DFT results

PBEsol predicts that ordered Sr0.5Ca0.5PtAl3 (Amm2) has a bulk modulus of 82 GPa.
r2SCAN gives the (100) surface of CoPtNi2 (I-4m2) (7.2 Å film) a surface energy of 2.31 J/m².
vdW-DF3-opt1 gives the double perovskite Ba2NaO6I(1 1 0) surface (11.7 Å film) an electron affinity of 3.36 eV.
HSE06 gives GaMoO3 (C2/c) (remark: not the ground state; doubtful: the run may have ended in a false, metastable or unconverged electronic or spin state) a net moment of 0.40 μB per atom.
PBEsol predicts that the GaAu2Te3(0 1 0) surface (Cc) (6.6 Å film) has a surface energy of 0.32 J/m².
SCAN0 predicts that BiIn2SbO8 (Immm) (remark: doubtful: it includes the strain energy of another functional's geometry) has an energy of mixing from InBiO4 and InSbO4 in the Cmmm structure of 1.9 meV/atom.
r2SCAN+D3(BJ) gives a fluorine dopant on an oxygen site (FO) (2-fold site) in CuSO3 (C2/m) (1 in 18) (remark: doubtful) a net spin moment of the cell of 1.058 μB.
r2SCAN gives neutral magnesium on the calcium site (MgCa) in RhMg2Ca (Pnma) (32-atom cell) a density of states within about 0.4 eV of the Fermi level of 0.455 states/eV per atom.
r2SCAN gives the Bi2Zn2Ca(11-20) surface (P-3m1) (9.1 Å film) a theoretical smallest direct gap of 0.797 eV.
PBEsol predicts that a neutral vacant mercury site (VHg) in MnHgO3 (R-3) (40-atom cell, from the pure elements) has a defect formation energy of 1.28 eV.
rVV10 predicts that a neutral vacant tantalum site (VTa) (site 2 of 2) in MoTa2ZrS8 (Pmm2) (24-atom cell, from the pure elements) (remark: doubtful: the cell, or its vacuum, may be too small for this result) has a defect formation energy of 5.58 eV.
PBEsol+D3(BJ) gives ordered InP0.5As0.5 (P-6m2) a density of states within about 0.2 eV of the Fermi level of 0.362 states/eV per atom and a mean Fermi velocity of 7.320 10⁵ m/s.
LDA predicts that neutral hydrogen at an interstitial site (H(i)) in BiK3As6Se12 (P-3) (44-atom cell) has a theoretical widest gap near the Fermi level of 0.852 eV and a theoretical gap between filled and empty levels of 0.000 eV.
LDA predicts that Cu3Al (P63/mmc) has a density of states within about 0.4 eV of the Fermi level of 0.290 states/eV per atom.
HISS predicts that the CuYOSe(1 0 0) surface (P4/nmm) (3.8 Å film) has an electron affinity of 2.67 eV.
r2SCAN predicts that a molybdenum dopant on an aluminum site (MoAl) (site 2 of 2) in D022 Al3Ti (1 in 27) has a lattice constant a of 3.847 Å, a lattice constant c of 8.482 Å, a mean distance from the doped site to its 12 nearest neighbours of 2.785 Å and a change in volume per atom of 0.261 %.
r2SCAN-L gives a neutral vacant germanium site (VGe) (5-fold site) in CuPt4Ca2Ge3 (P-4m2) (30-atom cell, from the pure elements) (remark: doubtful: it includes the strain energy of another functional's geometry) a defect formation energy of 1.29 eV.
r2SCAN predicts that a silver dopant on a mercury site (AgHg) (site 1 of 2) in ordered Hg0.5Zn0.5Te (P2) (1 in 6) has a lattice constant a of 6.337 Å, a lattice constant b of 6.307 Å, a lattice constant c of 9.959 Å, a mean distance from the doped site to its 4 nearest neighbours of 2.767 Å and a change in volume per atom of -1.181 %.
HSE06 gives the WSrO4(1 1 0) surface (Cmc21) (3.7 Å film) an ionization potential of 7.54 eV.
PBEsol+D3 predicts that the (010) surface of Cd5SSe2Te2 (Cm) (6.6 Å film) (remark: doubtful: it includes the strain energy of another functional's geometry) has a surface energy of 0.51 J/m².
r2SCAN gives the (001) surface of CaCu4P2 (P42/mnm) (9.4 Å film) a density of states within about 0.2 eV of the Fermi level of 0.160 states/eV per atom.
HSE06 gives a silicon dopant on an aluminum site (SiAl) (next to 4 P) in ordered In0.25Al0.75P0.75Sb0.25 (R3m) (1 in 12) (remark: doubtful: it includes the strain energy of another functional's geometry) a substitution energy of 2.20 eV.
rev-vdW-DF2 gives ordered Al0.75Ga0.25Te0.25Se0.25S0.5 (Cm) an onset of strong absorption (10 per μm) of 2.594 eV, a reflectance at 589 nm of 28.30 %, a refractive index at 589 nm of 3.269, an extinction coefficient at 589 nm of 0.110, a refractive index at 193 nm of 1.588 and an extinction coefficient at 193 nm of 2.406.
WC predicts that the Ga3RhSr(1 0 0) surface (I4mm) (8.7 Å film) (remark: doubtful: it includes the strain energy of another functional's geometry) has a surface energy of 0.98 J/m².